Calculated properties

## KOsOCl4, point defect Ca_K in a sheet, 1/4 substitution
DFT-PBEsol results
remark: doubtful
net μ_spin per cell: 1.651 μB

## SiO2 [I-42d], Li substituting for Si, 6.25% Li
DFT (r2SCAN) results
net μ_spin per cell: 3 μB
largest local magnetic moment (spin contribution): 0.550 μB

## Ba2TiSnO6 [Fm-3m, No. 225], vanadium substituting for Sn, 1/4 substitution
DFT (r2SCAN) results
net μ_spin per cell: 1 μB
largest local magnetic moment (spin contribution): 0.929 μB

## ordered In0.5Ga0.5P0.75As0.25 [Amm2, No. 38], neutral point defect V_Ga (next to 2 As and 2 P), 32-atom supercell
DFT-PBEsol results
remark: doubtful
net μ_spin per cell: 0.224 μB
largest local magnetic moment (spin contribution): 0.024 μB

## magnesium boron nitride [P4/mmm, No. 123], point defect Ge_B, 1/8 substitution
hybrid DFT (HSE06) results
remark: doubtful
net μ_spin per cell: 0.000 μB
largest local magnetic moment (spin contribution): 0.007 μB

## YInAl6N8 [Pm], Hg substituting for Al (site 2 of 6), 1 in 12
hybrid DFT (HSE06) results
net μ_spin per cell: 1 μB
largest local magnetic moment (spin contribution): 0.377 μB

## K2NaInAs2 [C2/c], neutral K-on-In antisite, 24-atom cell
LAK results
remark: doubtful
net μ_spin per cell: 1.978 μB

## Ni2GeO4 [Fd-3m], As substituting for Ge, 1 in 4
PBEsol+U results
remark: doubtful: the moment doesn't fit the electron count, so bands are partly filled on this k-mesh
net μ_spin per cell: 15.17 μB
largest local magnetic moment (spin contribution): 1.778 μB

## Cs3MnO3 [P1, No. 1], point defect Sr_Cs (5-fold site), 1/12 substitution
r2SCAN+rVV10 results
net μ_spin per cell: 1 μB
largest local magnetic moment (spin contribution): 3.228 μB

## CaMnF5 [C2/c, No. 15], point defect Bi_Ca, 1/4 substitution
TASK results
remark: not the ground state
net μ_spin per cell: 17 μB
largest local magnetic moment (spin contribution): 4.122 μB

## cubic BaSnO3 [Pm-3m], Ti substituting for Ba, 1 in 7
r2SCAN+D3(BJ) results
remark: doubtful: the moment doesn't fit the electron count, so bands are partly filled on this k-mesh
net μ_spin per cell: 1.395 μB
largest local magnetic moment (spin contribution): 0.908 μB

## Ga6AlAs4Sb3 [Cm, No. 8], neutral point defect Ga_As (site 1 of 4), 42-atom supercell
DFT-PBEsol results
remark: doubtful: the moment doesn't fit the electron count, so bands are partly filled on this k-mesh
net μ_spin per cell: 0.743 μB
largest local magnetic moment (spin contribution): 0.071 μB

## BaCrP2O7 [P-1, No. 2], neutral point defect Ba_i, 44-atom supercell
DFT-PBEsol results
net μ_spin per cell: 18 μB
largest local magnetic moment (spin contribution): 3.775 μB

## ScInTe3 [Cc, No. 9], point defect Mn_Sc, 1/6 substitution
MS-PBEl results
net μ_spin per cell: 4.076 μB
largest local magnetic moment (spin contribution): 4.138 μB

## Al7As4Sb3 [Imm2, No. 44], neutral point defect V_Al (site 1 of 4), 28-atom supercell
SOGGA results
remark: doubtful
net μ_spin per cell: 0.214 μB
largest local magnetic moment (spin contribution): 0.028 μB

## ordered In0.5Ga0.5S0.25Se0.75 [P3m1, No. 156], neutral point defect V_Ga (site 1 of 2), 32-atom supercell
rev-vdW-DF2 results
remark: doubtful: the moment doesn't fit the electron count, so bands are partly filled on this k-mesh
net μ_spin per cell: 0.778 μB
largest local magnetic moment (spin contribution): 0.064 μB